Calculated properties

With harmonic transition-state theory on optB88-vdW//rev-vdW-DF2, we obtain for the reaction Ru(EtCp)2* → Ru(EtCp)* + (EtCp)* on Ru(10-15) precovered with 5.9 O per nm² (1.69 nm² cell) (remark: the same calculation in rev-vdW-DF2 missed its lab check on clean surfaces' barriers; the layer rearranges into a higher form than its reference, and a lower one may exist; an adsorbate's ring lies on the surface, and has nearly left its metal; an adsorbed state may be short-lived; the search may have missed a lower arrangement of the layer; may be too fast, as any rise to the separated fragments isn't counted) a base-10 logarithm of the forward reaction rate constant in s⁻¹ at 200 °C of 8.7, a base-10 logarithm of the forward reaction rate constant in s⁻¹ at 300 °C of 9.5 and a base-10 logarithm of the forward reaction rate constant in s⁻¹ at 400 °C of 10.1.